| compound | symmetry | system | functional | remark | result |
|---|---|---|---|---|---|
| MoF* → Mo* + F* on Si-terminated Mo3Si(110) with 14.8 Si/nm² preadsorbed | - | in-plane cell area 1.35 nm² | RPBE//rev-vdW-DF2 | this method puts whole depositions too far uphill; the surface itself rearranges; the layer rearranges into a higher form than its reference, and a lower one may exist; an adsorbed state may be short-lived; the layer has a lower arrangement that the search missed | ΔE_rxn (species adsorbed separately) 0.16 eV |
| hydroxylated α-Al2O3(0001) surface bearing 15.3 bridging OH per nm² | - | reaction O-AlMe(OiPr)* + O → O-AlMe(OCMe2)* + OH (hydrogen abstraction by a radical; following O-H* + AlMe2(OiPr) → O-AlMe(OiPr)* + CH4; the grafted Al is bonded to one O and one OH of the surface), in-plane supercell area of 1.37 nm² | rev-vdW-DF2//r2SCAN+rVV10 | not checked against measurements; other bonds change too | overall reaction energy ΔE (isolated reactants → isolated products) -0.63 eV |
| monoclinic HfO2 | P21/c | In on Hf's site next to Sn on Hf's site, charge 0, spin 1/2, about C1 symmetry, nucleus: Hf with 7 O at 2.03 to 2.21 Å, 2.14 Å from the atom with the most spin | DD-PBE0 on HSE06 geometries | a lower, rearranged state exists; the isotropic part lacks core polarization | isotropic hyperfine coupling constant of ¹⁷⁷Hf -18.3 MHz; ¹⁷⁷Hf anisotropic hyperfine parameter b (A∥ = a + 2b) -0.74 MHz |
| substitutional H at the Co site 0.1 Å below the Co/Si-terminated CoSi(100) surface | - | H in a side position in the vacancy, including vacancy formation | BEEF-vdW on rescaled rev-vdW-DF2 geometries | the same calculation in rev-vdW-DF2 missed its lab check on pure metals; the clean slab may be magnetic | substitutional energy of H in place of Co (H from ½ H2 gas, Co to FM bulk Co) 0.62 eV |
| zincblende ZnS | - | P atom occupying a S lattice site (P_S), M_tot = 0 μ_B at q = +1, M_tot = 1 μ_B at q = 0 | DD-r2SCAN | a lower electronic state was found; one vibration describes it poorly; such values missed their lab check | Huang–Rhys S of the final charge state +1 after a vertical transition at the geometry of charge state 0 24; effective phonon energy ħΩ in charge state +1, along the +1/0 configuration coordinate 31 meV; Huang–Rhys S of the final charge state 0 after a vertical transition at the geometry of charge state +1 110; effective phonon energy ħΩ in charge state 0, along the +1/0 configuration coordinate 26 meV |
| amorphous In-Zn oxide (In:Zn = 5:1) | - | O atom (bonded to 3 In; 3.39 Å from the defect) at interstitial H (charge -1; as a hydroxyl; nearest metals Zn at 2.5 Å, In at 2.6 Å, In at 2.6 Å, In at 2.7 Å and In at 3.1 Å) | LAK on r2SCAN geometries | such values missed their lab check; a learned potential made the glass; it may ionize in a larger cell; metals trap two of the electrons, and in HSE06 such forms are almost never as stable as charge +1; includes a lasting rearrangement of the glass | ¹⁷O NMR quadrupolar coupling parameter C_Q 4.05 MHz |
| TiN(111)/Hf0.5Zr0.5O2/TiN(111) heterostructure with an orthorhombic Hf0.5Zr0.5O2 layer | - | added F atom (bonded to 1 Zr at 2.16 Å and 3 Ti at 2.20 to 2.24 Å; 1.1 Å outside the electrode's outer plane that the polarization points towards) at interstitial F (1.1 Å outside the electrode's outer plane that the polarization points towards) in a stack | r2SCAN meta-GGA | one small model of the interface; the stack's own moments are left out | Bader charge on F in the ground state -0.84 e |
| rutile GeO2 | P42/mnm | N on O's site next to N on O's site, charge +1, spin 1/2, about C1 symmetry, nucleus: N with 1 N at 1.44 Å and 3 Ge at 1.92 to 2.08 Å, part of the defect, 1.44 Å from the atom with the most spin | PBEsol on HSE06 geometries | this charge is never the stable one | ¹⁴N Fermi contact hyperfine constant -0.32 MHz; ¹⁴N anisotropic hyperfine constant b (A∥ = a + 2b) 7.12 MHz; ¹⁴N NQCC 3.97 MHz; Voronoi atomic spin population ρ 0.128 electrons |
| Zr-O bond breaking by OH⁻(aq) in ZrO2 modeled as a Zr(OH)3-OZr(OH)3 cluster | - | no explicit water beyond the model, etchant concentration 1 mol·L⁻¹, hydrolysis mechanism | r2SCAN-D4/SMD//B3LYP-D4 | this method missed its lab check; the change with temperature is unreliable; the metal has fewer neighbors than in many solids, so may react far more easily than its film; the metal may hold too few waters; with so few waters the barrier may be far off; ωB97M-V's barriers on metals are below measured ones; forms with a further bridge, which can be much lower, were left out | log10 k (Eyring, per bond, k in s⁻¹, 80 °C, 1 M etchant) 1.5 |
| α-cristobalite SiO2(101) with 4.9 NH2 per nm² | - | etch step (*O)3Si(NH2) + HF(g) + HF(g) → (*O)3SiF + HF(g) + NH3(g) (HF replacing NH2, with a second HF as the proton's relay), simulation cell of 1.63 nm² | transition-state theory on r2SCAN+rVV10 | this method missed its lab check on barriers; the products lie above the transition state; the surface is metastable, as it has a lower form | log10 k (k in s⁻¹, reaction from the adsorbed state, 25 °C) 1.4; log10 k (k in s⁻¹, reaction from the adsorbed state, 250 °C) 6.5; log10 k (k in s⁻¹, reaction from the adsorbed state, 600 °C) 9.2 |
| protonolysis reaction Pt(CH3)(OH)(CO)2(g) + H2O(g) → Pt(OH)2(CO)2(g) + CH4(g) | - | - | transition-state theory with Eckart tunneling on ωB97M-V//ωB97X-D3(BJ) | this method missed its lab check on rates | log10 of the reaction efficiency k/k_coll at 100 °C in the high-pressure limit -33.4; log10 of the reaction efficiency k/k_coll at 200 °C in the high-pressure limit -27.5; log10 of the reaction efficiency k/k_coll at 300 °C in the high-pressure limit -23.5; log10 of the reaction efficiency k/k_coll at 400 °C in the high-pressure limit -20.6 |
| outward F diffusion at NiAl(100) (Al-terminated) | - | 1.5 F atoms/nm², from the lowest-energy site at a depth of 2.15–4.3 Å to the lowest-energy site within 2.15 Å below the surface | RPBE on rescaled rev-vdW-DF2 geometries | not checked against measurements | overall electronic energy barrier (w/o ZPVE) 0.11 eV |
| (V_O + N) near the interface of polar-oriented GaN with overlying SiO2 | - | 0.7 Å into amorphous SiO2 from interface 1 (Ga face, (0001), of GaN) | r2SCAN meta-GGA | one site in one model; not checked against measurements | binding energy Eb referenced to an isolated N atom, positive for a bound state, with the defect charge unchanged at +1 4.35 eV; binding energy Eb referenced to an isolated N atom, positive for a bound state, with the defect charge unchanged at 0 5.23 eV; binding energy Eb referenced to an isolated N atom, positive for a bound state, with the defect charge unchanged at -1 6.46 eV; binding energy relative to an isolated N atom (positive if bound) with the Fermi level at the valence band maximum of GaN 2.98 eV; BE w.r.t. free N atom (positive = bound, midgap EF in GaN) 5.23 eV; E_bind(N) (isolated-atom reference, exothermic positive, EF = E_CBM of GaN) 6.17 eV |
| one H2 molecule on free-standing monolayer h-BN with a triangular 16-atom hole (ten B and six N) whose 12 rim atoms are replaced by O | - | physisorption well, upper side, with the relaxed defect's faces distinguishable and one taken as upper | r2SCAN+rVV10 | - | intramolecular H-H bond length 0.744 Å; largest shift in position of a sheet atom 0.04 Å; net spin moment 0.00 μB |
| hexagonal La2O3 | - | Ge atom occupying a La lattice site (Ge_La), total magnetization (μB): 1 for q = 0, 0 for q = -1, metastable minimum for q = -1 | HSE06 + one-dimensional multiphonon theory | one charge is never the lowest (negative U); one vibration describes it poorly; the host also self-traps holes; other routes probably dominate; such values missed their lab check badly, and real capture can be far faster | direct multiphonon hole capture cross-section at 300 K, charge state -1 1.9e-17 cm²; direct multiphonon hole capture cross-section at 150 K, charge state -1 3.8e-18 cm²; direct multiphonon hole capture cross-section at 450 K, charge state -1 8.7e-17 cm²; hole trapping coefficient at 300 K via direct multiphonon emission, trap charge state -1 prior to capture 1.5e-10 cm³/s; activation energy of the hole capture cross section near 300 K for charge state -1 0.09 eV |
| WSi2 | I4/mmm | Si on W's site | r2SCAN + dilute-defect thermodynamics | not checked against measurements; may not be converged with the cell's size | effective defect formation energy E_f,eff from the local Arrhenius slope of concentration at 300 °C, stoichiometric compound 4.12 eV; effective formation energy at 300 °C with 0.2 at.% excess Si 1.10 eV; effective formation energy at 300 °C with 0.2 at.% excess W 9.35 eV |
| clean Si(001)-2×1 | - | band of the antisymmetric C-H stretch of CH3 bonded to Ge (2 modes per cell) at the reacting site after the step GeH3CH3(g) → GeH2CH3* + H* (at the two atoms of one dimer (bare Si and bare Si)), 2.4 nm² cell | r2SCAN+rVV10 | not checked against measurements; the product may have lower forms | infrared intensity I⊥ (per cell, field perpendicular to the surface plane) 2.9 km/mol |
| gaseous PMe | - | name: methylphosphorus | binary-encounter-Bethe (BEB) theory on Hartree-Fock orbitals with an ωB97M-V threshold | this method missed its lab check | maximum total electron-impact ionization cross section 6.97 Å² |
| the reaction SiN(CH3)2* + H* → HN(CH3)2* + Si* on Ni/Si-terminated NiSi(010) (axes b < a < c) | - | - | optB88-vdW//rev-vdW-DF2 | not checked against measurements | ΔE_rxn (species adsorbed separately) 0.35 eV |
| a shorted capacitor of polar (Pca21) ZrO2 (111) between Ru(0001) electrodes | - | 6 cation planes thick, hcp Ru strained to fit the film, abrupt single-domain model, polarization counted from cubic fluorite, with 1/2 O added and 1/2 H added for each outermost cation at its top interface, polarized away from the top interface | PBEsol with a finer k-mesh on r2SCAN+rVV10 geometries | not checked against measurements; includes any change in the interface's reconstruction | uncorrected OH incorporation energy at the interface, relative to the stoichiometric interface and to O2 and H2 at 0 K -2.66 eV per OH added |
| clean Ir(111) | - | surface Ir atom (bonded to 9 Ir, and to C of the adsorbate; 0.1 Å above the adsorbate-free surface's top heavy atom; one of 2 alike) beside intact adsorbed CH2, coverage 0.98 × 10¹⁴ cm⁻² | r2SCAN ΔSCF on r2SCAN+rVV10 geometries | at best metastable, as a reacted form is lower | Ir 4f7/2 core-level binding energy relative to EF (calibrated against one experimental peak) 60.52 eV; Ir 4f7/2 CLS relative to the substrate component -0.29 eV; Ir 4f7/2 initial-state shift vs. the substrate line -0.37 eV; final-state contribution to the Ir 4f7/2 core-level shift relative to the substrate peak 0.08 eV |
| aqueous conversion of [As(C3H3O4)2(OH)4]⁻ (octahedral, singlet, ligand bound by 2 carboxyl O, protonated at carboxyl O ×2) to [As(C3H2O4)2(OH)2]⁻ (octahedral, singlet, ligand bound by 4 carboxyl O) | - | balanced by liquid water; ligand, in any protonation state: malonate | ωB97M-V/SMD//B3LYP-D4 with 12 explicit outer waters and a learned potential's vibrations | not checked against measurements; unsure by about 10 kJ/mol | standard Gibbs free energy change at 25 °C 23.0 kJ mol⁻¹ |
| 4H-SiC | - | Mg–Si complex (Mg_Si–Si_C), 4H polytype, charge -1, spin 1/2, on the quasi-cubic site of C and the quasi-cubic site of Si, about C3v symmetry, nucleus: Mg with 4 C at 2.03 to 2.41 Å and 4 Si at 2.40 to 2.64 Å, part of the defect, 2.4 Å from the atom with the most spin | DD-PBE0 on HSE06 geometries | the isotropic part lacks core polarization | isotropic HFCC of magnesium-25 2.63 MHz; b(²⁵Mg) = (A∥ − a)/2 -2.52 MHz |
| a single Co adatom on Ta(110) with Sb in a quarter of its top layer | - | - | r2SCAN+rVV10 | not checked against measurements; the adatom is metastable, as it's lower once it enters or rearranges the surface; the adatom is partly embedded, or the surface buckles under it; functionals disagree on its spin; the added element's arrangement is assumed | lowest-barrier direction's hop activation energy 0.790 eV; energy barrier for the exchange mechanism with a surface atom 0.375 eV |
| amorphous In-Ga-Zn oxide (In:Ga:Zn = 2:3:1) | - | In atom (neighbours O at 2.09, 2.11, 2.13, 2.21 and 2.32 Å; nearest metal In at 2.99 Å; 1.93 Å from the defect) at an O vacancy with one H 3.3 Å away (charge 0; as H on metal; the missing O was bonded to 2 In, 1 Ga and 1 Zn; the metals nearest to the vacant site are In at 1.9 Å, In at 2.0 Å, In at 2.6 Å, In at 2.8 Å and Ga at 3.4 Å) | HSE06 on r2SCAN geometries | a learned potential made the glass; this form is never the stable one in HSE06 | s-orbital spin population in the atom's PAW sphere 0.031 electrons; p contribution to the atom's net spin in its projector augmented-wave (PAW) sphere 0.036 electrons; d-projected spin population within the atomic PAW sphere 0.011 electrons |
| adsorbate-free wurtzite-type ZnO(10-10) | - | surface O atom (bonded to 2 Zn, and to Mo of the adsorbate; 0.1 Å above the adsorbate-free surface's top heavy atom; one of 2 alike) beside reacted MoO2Cl2 (split into ClMoO2 (on O and Zn) and Cl (on Zn)), coverage 0.75 × 10¹⁴ cm⁻² | r2SCAN on r2SCAN+rVV10 geometries | other products may be lower | Bader charge on O in the ground state -1.20 e; atoms-in-molecules (AIM) charge on O with the core vacancy present and its charge counted -0.77 e; difference between the highest and lowest initial-state O 1s shifts of like atoms 0.32 eV |
| bare Rh(111) | - | ordered monolayer of the alkyne C8H6 (R-C≡CH → RCC* + ½ H2, R = phenyl), 3.22 molecules per nm², 1 per cell | optB88-vdW on rev-vdW-DF2 geometries | this kind of calculation missed its lab check; such changes were mostly too negative; noisy by about 0.05 eV | work function change upon coating -1.35 eV |
| As1 Ga1 | - | Ga–Zn complex (Ga_As–Zn_Ga), charge 0, spin 1/2, about Cs symmetry, nucleus: As with 4 Ga at 2.45 to 2.46 Å, 8.03 Å from the atom with the most spin, mean of 2 alike | HSE06 hybrid DFT | probably depends on the cell's size; the isotropic part lacks core polarization; in a test radical the isotropic part was over 25% off the all-electron value | ⁷⁵As isotropic hyperfine coupling constant a_iso 7.88 MHz; ⁷⁵As anisotropic hyperfine constant b (A∥ = a + 2b) 8.40 MHz |
| 3C-SiC (F-43m) with B on 1.56% of the Si sites (7.6×10²⁰ cm⁻³) | - | periodic array of neutral dopants, at the undoped r2SCAN lattice, no spin-orbit coupling | TASK on r2SCAN geometries | not checked against measurements | theoretical band gap Eg of the undoped host 1.990 eV |
| N_O near the a-Al2O3/a-InGa3Zn2O8 interface | - | interface 1, depth 0.7 Å into a-Al2O3, 3 aluminum neighbors | HSE06 hybrid DFT | one site in one model; a metastable level; the glass itself may hold the carrier; a lower electronic state wasn't relaxed; includes a wider rearrangement of the stack; its depth differs with its charge; this method missed its lab check | +3/+2 trap level above the valence band edge of amorphous InGa3Zn2O8 0.74 eV; depth of the (+3/+2) defect level below the conduction band edge of amorphous InGa3Zn2O8 2.12 eV; +3/+2 trap level above the valence band edge of amorphous Al2O3 0.46 eV; depth of the (+3/+2) defect level below the conduction band edge of amorphous Al2O3 4.97 eV |
| bimolecular gas-phase exchange RhH2F4 + AlH3 → RhH3F3 + AlH2F | - | - | ωB97X-D3(BJ) | a species has a lower, rearranged form; a species is a high-lying quartet, not what would really form | 298 K reaction entropy at 1 bar 19.3 J/(mol K); zero-point energy correction to the reaction enthalpy 11.6 kJ mol⁻¹ |
| O_i close to the Si(111)–SiO2 boundary | - | 2.8 Å into the Si from interface 1, bonded to 2 Si at charge 0 | HSE06 hybrid DFT | one site in one model | net magnetic moment (spin only) in charge state 0 0.00 μB; O–Si bond length, the shortest bond of the O atom, in charge state 0 1.619 Å; IAO charge of the O atom, charge state 0 -0.92 e |